* Co$_3$Si (space group No. 194): HSE06 hybrid DFT density of states within about 0.4 eV of the Fermi level 0.493 states/eV per atom
* Nb2WCo9 (space group P4/mmm): HSE06 hybrid DFT density of states within about 0.4 eV of the Fermi level 0.491 states/eV per atom
* SrCuSeF (space group No. 129), antimony substituting for selenium, substitution level 1/8: GGA-PBEsol (remark: doubtful) net spin moment of the cell 0.330 μB, largest spin moment on one atom 0.047 μB
* Sr$_4$N$_2$HBr (space group No. 166), carbon substituting for nitrogen, substitution level 1/8: DD-r2SCANH calculated gap between filled and empty levels 2.006 eV, net spin moment of the cell 1 μB, largest spin moment on one atom 0.654 μB
* Ba$_2$Pd$_6$AlAs (space group No. 166), indium substituting for aluminum, substitution level 1/4: r2SCAN meta-GGA lattice constant a 6.693 Å, lattice constant c 17.22 Å, mean distance from the doped site to its 6 nearest neighbours 2.633 Å, change in volume per atom 1.410 %
* Tl$_3$OAt (space group No. 194): EV93 hole mass (harmonic mean over directions) 0.455 m_e
* Au$_8$CuIn$_2$(001) slab (space group No. 71), 11.8 Å thick: HSE06 hybrid DFT work function 4.46 eV
* LiCa2NTe (space group P4/mmm), Co substituting for Li, 1 in 6: MS1 (remark: doubtful: it includes the strain energy of another functional's geometry) substitution energy 1.12 eV
* Cs2PbF6 (space group P-3m1): HSEsol calculated band gap 5.89 eV
* ScZr$_8$ (space group No. 139): HSE06 hybrid DFT density of states within about 0.2 eV of the Fermi level 1.206 states/eV per atom
* SnSiO$_4$ (space group No. 65), bismuth substituting for silicon, substitution level 1/4: GGA-PBEsol (remark: doubtful) net spin moment of the cell 0.148 μB, largest spin moment on one atom 0.018 μB
* Mn$_2$FeGa (space group No. 225), neutral manganese vacancy, 32-atom cell, μ$_i$ = μ$_i$(pure element): r2SCAN meta-GGA (remark: doubtful) formation energy 1.12 eV
* Pd$_9$AgBi$_2$ (space group No. 123), neutral oxygen interstitial, 24-atom cell, μ$_i$ = μ$_i$(pure element): SevenNet-l3i5 (machine-learned potential) formation energy 0.47 eV
* Ag$_2$PdSn(11-20) slab (space group No. 187), 6.0 Å thick: r2SCAN meta-GGA work function 4.35 eV
* anti-rutile dititanium nitride, oxygen substituting for nitrogen, substitution level 1/8: r2SCAN meta-GGA lattice constant a 4.945 Å, lattice constant c 3.023 Å, mean distance from the doped site to its 6 nearest neighbours 2.089 Å, change in volume per atom -0.076 %
* MgCdS$_2$ (space group No. 115), copper substituting for magnesium, substitution level 1/8: DSH (remark: doubtful) calculated widest gap near the Fermi level 3.801 eV
* InGeTe$_3$ (space group No. 162), 2D slab, 2 layers thick: r2SCAN meta-GGA calculated smallest direct gap 1.090 eV
* HfSTe, 2D slab: GGA-PBEsol density of states within about 0.4 eV of the Fermi level 0.196 states/eV per atom
* SrIn$_4$Ga$_3$ (space group No. 123), lithium substituting for gallium (5-fold site), substitution level 1/12: r2SCAN meta-GGA lattice constant a 4.864 Å, lattice constant c 8.397 Å, mean distance from the doped site to its nearest neighbour 2.424 Å, change in volume per atom -0.874 %
* VTi$_3$C$_3$N(11-20) slab (space group No. 160), 7.5 Å thick: r2SCAN meta-GGA work function 3.82 eV
* NiAgCu$_5$ (space group No. 107): EAM (force field) bulk modulus 115 GPa
* LaLuO3 (space group Pnma), Hf substituting for La, 1 in 8: r2SCAN+D3(BJ)-ATM net spin moment of the cell 1 μB, largest spin moment on one atom 0.174 μB
* ScZrF$_6$ (space group No. 225): r2SCAN meta-GGA lattice constant a 8.259 Å
* BaPt$_4$In$_6$ (space group No. 121): PET-MAD-S 1.6 (machine-learned potential) volume 23.0 Å³/atom
* In$_4$Ga$_3$AlSb$_8$ (space group No. 8), tin substituting for gallium (site 2 of 3), substitution level 1/6: r2SCAN meta-GGA lattice constant a 29.57 Å, lattice constant b 4.536 Å, lattice constant c 7.839 Å, mean distance from the doped site to its 4 nearest neighbours 2.877 Å, change in volume per atom 2.022 %
* WMn$_2$ (space group No. 194), cobalt substituting for manganese (site 1 of 2), doped with 12.5% cobalt: r2SCAN meta-GGA lattice constant a 4.639 Å, lattice constant c 7.768 Å, mean distance from the doped site to its 6 nearest neighbours 2.389 Å, change in volume per atom -0.553 %
* TiPd$_4$ (space group No. 87), neutral titanium antisite on the palladium site, Pd-rich case, periodic cell with 30 atoms: MACE-MPA-0 (machine-learned potential) formation energy 1.65 eV
* Be2Zn2Te3Se (space group Pm): GGA-PBEsol calculated band gap 1.45 eV
* TiVMo2N4 (space group P-6m2), C substituting for N (next to 3 Mo and 3 V), 1 in 16: r2SCAN meta-GGA substitution energy 1.41 eV
* HfCo$_4$As$_2$(100) slab (space group No. 136), 3.5 Å thick: PBEsol+DMFT largest lasting moment of a d shell in the paramagnet 1.065 μB, largest instantaneous moment of a d shell 1.673 μB, mass enhancement of the quasiparticles 2.584
* Fe$_{13}$Ir$_3$ (space group No. 123): r2SCAN meta-GGA lattice constant a 5.849 Å, lattice constant c 5.826 Å, density 10.85 g/cm³, mean distance to the nearest neighbour 2.515 Å, mean distance from Ir to its 8 nearest neighbours 2.539 Å
* NbRu$_2$Al (space group No. 225), tin substituting for aluminum, substitution level 1/8: HSE06 hybrid DFT density of states within about 0.4 eV of the Fermi level 0.215 states/eV per atom